With TM, we obtain for Ti3P (No. 223) an average volume per atom of 14.6 Å³ per atom.
With r²SCAN+D3(BJ), we obtain for 3R-MoSe2 (No. 160) (uniaxial ε_[0001] = -2.4%, ε_⊥ = 0) a strain energy E_s of 2.343 meV atom⁻¹ and a tension-positive uniaxial stress of -1.419 GPa.
Calculations on ScAl2N3 (No. 119) with DFT (PBEsol) (remark: without LO-TO splitting) yield a highest phonon wavenumber at q = 0 (without LO–TO splitting) of 746 cm-1.
With HSE12s, we obtain for InPdCu2Sn8 (No. 139) a theoretical bandgap energy of 0.00 eV.
With DFT-LDA, we obtain for MgLi2TiSe4 (No. 82) an average volume per atom of 23.4 Å³ per atom.
Calculations on Sn3Cu2In (No. 187) (constrained to the Ag3Cu2In lattice) with HSE03 yield an electronic density of states near the Fermi level (within about 0.2 eV) of 0.362 states/eV per atom.
With r²SCAN+rVV10, we obtain for CoPdGe4 (No. 166) an electronic density of states near the Fermi level (within about 0.2 eV) of 0.310 states/eV per atom.
Calculations on PtCoSi (No. 216) with TM yield an average volume per atom of 13.5 Å³ per atom.